Calculated properties

reaction Ru(EtCp)(dmpd)* → Ru(CH3C(CH)CHC(CH2)CH3)(EtCp)* + H* on Ru(0001) precovered with 3.8 NH per nm², 1.59 nm² cell, dmpd: 2,4-dimethylpentadienyl by rev-vdW-DF2 (remark: this method missed its lab check on clean surfaces' barriers; any barrier to entering the layer is left out) → E$_a$,app (from the gas-phase reactant) -0.25 eV
the reaction N2H4* → 2 NH2* on Mo(110) precovered with 1.1 PhEt per nm², 1.75 nm² cell, PhEt: ethylbenzene by optB88-vdW//rev-vdW-DF2 (remark: the same calculation in rev-vdW-DF2 missed its lab check on clean surfaces' barriers; any barrier to entering the layer is left out) → E$_a$,app (from the gas-phase reactant) -1.27 eV
elementary step BH$_2$OC(CH$_3$)(CHC(CH$_3$)(O))(ads) → acac(ads) + BH$_2$(ads) on the Ir(211) surface, acac: acetylacetonate by RPBE//rev-vdW-DF2 (remark: the barrier may be far too high, as the path may not begin at the reactant's lowest pose; the saddle is mainly another motion than the bond's breaking; further bonds break past the saddle) → E$_a$,app (from the gas-phase reactant) -0.17 eV
SiCl$_4$* dissociation into SiCl$_3$* and Cl* on the Si-terminated (112) surface of tetragonal MoSi$_2$ with 12.1 preadsorbed O atoms per nm², slab cell with a surface area of 1.24 nm² by optB88-vdW//rev-vdW-DF2 (remark: the same calculation in rev-vdW-DF2 missed its lab check on clean surfaces' barriers; the layer has a lower arrangement that the search missed; the surface itself rearranges; may include a further rebuilding of the surface) → E$_a$,app (from the gas-phase reactant) 0.64 eV, coverage-induced shift of the transition-state energy from its clean-surface value, both relative to the gas phase 0.28 eV
reaction Al(CH3)2Cl* → Al(CH3)2* + Cl* on Al-terminated θ-CuAl2(001) precovered with 2.2 acac per nm², 1.83 nm² cell, acac: acetylacetonate by RPBE//rev-vdW-DF2 (remark: the layer has a lower arrangement that the search missed; the saddle has no imaginary mode on a rigid slab; the surface itself rearranges; any barrier to entering the layer is left out) → E$_a$,app (from the gas-phase reactant) 1.10 eV
reaction SiCl$_3$N(CH$_3$)$_2$* → N(CH$_3$)$_2$* + SiCl$_3$* on Ru/Si-terminated CsCl-type RuSi(110) by RPBE//rev-vdW-DF2 (remark: only an estimate, as no saddle converged) → E$_a$,app (from the gas-phase reactant) 2.28 eV
N$_2$H$_4$* → 2 NH$_2$* on NH-precovered Rh(111) (7.9 NH/nm²), slab cell with a surface area of 1.01 nm² by optB88-vdW//rev-vdW-DF2 (remark: the same calculation in rev-vdW-DF2 missed its lab check on clean surfaces' barriers; the barrier may be too high, as the path starts above the reactants' lowest state; the layer rearranges into a higher form than its reference, and a lower one may exist; any barrier to entering the layer is left out) → E$_a$,app (from the gas-phase reactant) 0.27 eV
reaction Ni(iPr-amd)2* → Ni(CH3CH(CH3)NC(CH3)NC(CH3)CH3)(iPr-amd)* + H* on Al/Ni-terminated NiAl(110) precovered with 12.2 Al per nm², 1.64 nm² cell, iPr-amd: N,N'-diisopropylacetamidinate by r2SCAN+rVV10//rev-vdW-DF2 (remark: the same calculation in rev-vdW-DF2 missed its lab check on clean surfaces' barriers; the surface itself rearranges) → E$_a$,app (from the gas-phase reactant) -2.26 eV
elementary step SiCl$_2$F$_2$* + * → SiCl$_2$F* + F* on C54-TiSi$_2$(111) with Si termination by RPBE//rev-vdW-DF2 (remark: DFT didn't follow the whole path) → E$_a$,app (from the gas-phase reactant) 1.13 eV
the reaction SiCl4* → SiCl3* + Cl* on Si-terminated PtSi(011) (axes b < a < c) precovered with 15.8 Si per nm², 1.58 nm² cell by RPBE//rev-vdW-DF2 (remark: the search may have missed a lower arrangement of the layer) → E$_a$,app (from the gas-phase reactant) 1.19 eV, coverage-induced shift of the transition-state energy from its clean-surface value, both relative to the gas phase 0.16 eV
reaction Al(Me-amd)(CH3)2* → Al(CH3)2* + Me-amd* on Cu(111), Me-amd: N,N'-dimethylacetamidinate by RPBE//rev-vdW-DF2 → E$_a$,app (from the gas-phase reactant) 1.37 eV
reaction Al(C2H5)2(Cp)* → Al(C2H5)2* + (Cp)* on Al/Sc-terminated Al3Sc(111) by RPBE//rev-vdW-DF2 (remark: the top lies below the separated reactants or products) → E$_a$,app (from the gas-phase reactant) 0.27 eV